Compound, Symmetry, System, Method, Result
Mg5PbS4Se2, P3m1, -, DFT (r2SCAN), volume 25.4 Å^3/atom
Zn3Cd3SSe5, P3m1, -, vdW-DF-cx, hole conductivity effective mass (directional harmonic mean) 0.279 m0
In2Sc2La2O, I4/mmm, -, PBEsol+SOC, computed VBM–CBM gap 0.00 eV
CrSn2, P6222, +0.75% biaxial strain in the (0001) plane, optB88-vdW, mean density of states in a window of roughly ±0.2 eV centred on EF 0.723 states/eV per atom; spin polarisation near the Fermi level 9.88 %; maximum atom-resolved spin moment 2.668 μ_B
GdNaSe2, R-3m, -, MVS, maximum atom-resolved spin moment 6.762 μ_B
NiCs2TeO6, P-3m1, at 16 GPa, PET-MAD-S 1.6 (machine-learned potential), volume 14.2 Å^3/atom
InGa4As3P2, R3m, -, PET-OMat-S (machine-learned potential), elastic stiffness c44 32.45 GPa; VRH Poisson's ratio 0.253; Vickers hardness HV from an empirical formula 5.521 GPa; aggregate compressional wave velocity VP 4.818 km/s; shear sound speed (polycrystalline) 2.770 km/s; ΘD (elastic) 318.8 K
Ag4Ni5, I4/mmm, -, PET-OMat-S (machine-learned potential), volume 13.8 Å^3/atom